Simulation summary

SnZrGe2O8 in No. 65 (2:2 superlattice) was studied in hybrid DFT (HSE06), where its mean distance from Zr to its 6 nearest neighbours equals 2.070 Å.